Calculated properties

## Sr3Si2As4 (C2/c, no. 15), silicon vacancy (V_Si), growth conditions giving the lowest defect formation energy
r²SCAN+rVV10 with HSE06 band edges results
remark: further charges may be stable
formation energy in the +2 charge state with the Fermi level at the valence band maximum: 0.37 eV
formation energy in the +1 charge state with the Fermi level at the valence band maximum: 1.27 eV
formation energy in the 0 charge state with the Fermi level at the valence band maximum: 2.06 eV
formation energy in the -1 charge state with the Fermi level at the valence band maximum: 3.28 eV
formation energy in the -2 charge state with the Fermi level at the valence band maximum: 4.34 eV

## monoclinic ZrO2 (P21/c), Ga on Zr's site next to La on Zr's site
HSE06 results
remark: the host may rearrange around Ga_Zr–La_Zr(+1); a lower state of Ga_Zr–La_Zr(+1) may be missing; the host may rearrange around Ga_Zr–La_Zr(0)
trap level E_t − E_v (+/0): 0.40 eV
donor ionization energy (+/0): 4.80 eV

## Al2SbAs (I-42d, no. 122), antimony-on-aluminum antisite defect (Sb_Al), growth conditions giving the lowest defect formation energy
r²SCAN+rVV10 with HSE06 band edges results
formation energy in the +2 charge state with the Fermi level at the valence band maximum: 0.36 eV
formation energy in the +1 charge state with the Fermi level at the valence band maximum: 0.91 eV
formation energy in the 0 charge state with the Fermi level at the valence band maximum: 1.88 eV
formation energy in the -1 charge state with the Fermi level at the valence band maximum: 3.68 eV
formation energy in the -2 charge state with the Fermi level at the valence band maximum: 5.64 eV

## BiF5 (I4/m), Sn on Bi's site
r²SCAN+rVV10 with HSE06 band edges results
no-phonon line energy for electron trapping by the defect in charge state 0: 1.30 eV
Franck-Condon shift d_FC for capture of an electron by a center of charge 0: 0.87 eV
mean phonon energy ħω for electron capture at q = 0: 38 meV
HR factor S, lower limit (e⁻ capture, charge state 0): 23.0
classical barrier height E_b for radiationless electron capture at defect charge 0: 0.06 eV

## trirutile zinc tantalate(1 0 0) surface, 3 O termination above ZnTa2
r2SCAN results
surface energy per unit area: 1.10 J/m²

## ZnNiPdF6(10-12) surface (P-31c, no. 163), 2 F termination above 2 F and ZnNi, from the bulk band edges
r²SCAN+U results
electron affinity (EA): 5.38 eV

## Ag3BiO3 (I41), interstitial H
r²SCAN with HSE06 band edges results
remark: further charges may be stable
trap level E_t − E_v (+/-): 2.03 eV
trap depth E_c − E_t (+/-): 0.58 eV

## Na3GeTe3(0 1 1) surface (P2_1/c, no. 14), Na termination above Na
r²SCAN+rVV10 results
isotropic surface stress f (tensile positive): 0.1 N/m

## CaY2ZrO6 (R3, no. 146), aluminum replacing zirconium (Al_Zr)
r²SCAN with HSE06 band edges results
remark: further charges may be stable
no-phonon line energy for electron trapping by the defect in charge state 0: 4.65 eV
Franck-Condon shift d_FC for capture of an electron by a center of charge 0: 1.29 eV
mean phonon energy ħω for electron capture at q = 0: 54 meV
HR factor S, lower limit (e⁻ capture, charge state 0): 24.0
classical barrier height E_b for radiationless electron capture at defect charge 0: 2.18 eV
emission maximum assuming radiative electron capture by a center of charge 0: 3.36 eV

## Li3Zn2SbO6 (C2/m), F on O's site, site 4i at 0.26 0 0.73, in the growth that favours it most
r²SCAN with HSE06 band edges results
ΔH_f (E_F = E_VBM + E_g/2): 0.53 eV

## zinc-blende gallium monoarsenide, complex formed by a gallium-on-arsenic antisite defect and tin replacing gallium (Ga_As–Sn_Ga)
r2SCAN results
remark: Ga_As–Sn_Ga(-1) can rearrange into a lower defect
lowest energy found relative to the nearest-neighbour configuration for defects 4.7 Å apart in charge state -1: 0.59 eV

## Ba2HfS4 (I4/mmm), (110) surface, ending in half a plane of S over Ba2HfS2
r²SCAN+rVV10 results
shift of the outer S atoms toward the vacuum, relative to the slab midplane: -0.24 Å

## anatase TiO2 (I41/amd), vacancy of Ti next to interstitial H
HSE06 results
metastable trap level E_t − E_v (-/2-): 2.15 eV
metastable trap depth E_c − E_t (-/2-): 1.50 eV
metastable trap level E_t − E_v (2-/3-): 1.06 eV
metastable trap depth E_c − E_t (2-/3-): 2.58 eV

## Ag2AlBS4 (I-4, no. 82), sulfur-on-aluminum antisite defect (S_Al)
r²SCAN with HSE06 band edges results
remark: further charges may be stable
zero-phonon line for hole capture in charge state -3: 2.07 eV
reorganisation energy λ for hole capture by a centre of charge -3: 0.36 eV
E_em (radiative h⁺ capture, initial charge -3): 1.71 eV
free-to-bound emission linewidth at 300 K (hole capture in charge state -3): 0.33 eV

## Ba2SrTeO6 (R-3, no. 148), potassium replacing barium (K_Ba)
r²SCAN with HSE06 band edges results
remark: further charges may be stable
no-phonon line energy for electron trapping by the defect in charge state 0: 4.25 eV
Franck-Condon shift d_FC for capture of an electron by a center of charge 0: 1.38 eV
mean phonon energy ħω for electron capture at q = 0: 51 meV
HR factor S, lower limit (e⁻ capture, charge state 0): 26.8
classical barrier height E_b for radiationless electron capture at defect charge 0: 1.50 eV
emission maximum assuming radiative electron capture by a center of charge 0: 2.88 eV

## BaPtGe3(1 0 0) surface (I4mm, no. 107), BaPtGe3 termination above BaPtGe3
r2SCAN results
isotropic surface stress f (tensile positive): 1.6 N/m

## NaAl5Ti2O12 (Pbam)
r2SCAN results
distance between the nearest aluminum and oxygen atoms: 1.74 Å
distance between the nearest titanium and oxygen atoms: 1.81 Å
distance between the nearest sodium and oxygen atoms: 2.48 Å

## cubic scandium(III) oxide, complex formed by silicon replacing scandium and silicon replacing scandium (Si_Sc–Si_Sc)
HSE06 results
remark: some electrons of Si_Sc–Si_Sc(-4) may be the host's own
metastable trap level E_t − E_v (3-/4-): 4.87 eV
metastable trap depth E_c − E_t (3-/4-): 0.82 eV

## chalcopyrite MgSnAs2, carbon replacing arsenic (C_As)
r²SCAN+rVV10 with HSE06 band edges results
acceptor ionization energy (0/-): 0.03 eV
trap depth E_c − E_t (0/-): 1.27 eV

## ZrGeTe4 (Cmc2_1, no. 36), hydrogen interstitial defect (H_i), growth conditions giving the lowest defect formation energy
r²SCAN+rVV10 with HSE06 band edges results
formation energy in the +1 charge state with the Fermi level at the valence band maximum: 1.42 eV
formation energy in the -1 charge state with the Fermi level at the valence band maximum: 1.85 eV

## Ag2Mo2O7 (P-1), N on O's site, site 2i at 0.14 0.75 0.84, in equilibrium with the phases into which the crystal would decompose
r²SCAN with HSE06 band edges results
ΔH_f (E_F = E_VBM + E_g/2): 3.70 eV

## GeTa2O6 (Cc), Ge vacancy, in the growth that favours it most
r²SCAN with HSE06 band edges results
ΔH_f (E_F = E_VBM + E_g/2): 1.02 eV

## monoclinic tungstic oxide (P2_1/c, no. 14), neutral oxygen vacancy (V_O), Wyckoff position 4e at (0.21, 0.01, 1.0), O-rich limit
r2SCAN results
defect formation energy: 3.59 eV

## silver orthosilicate (Ag4SiO4) (P4_2/n, no. 86), fluorine replacing oxygen (F_O), μ_i fixed by the host's decomposition phases
r²SCAN with HSE06 band edges results
ΔH_f (E_F = E_VBM + E_g/2): 1.22 eV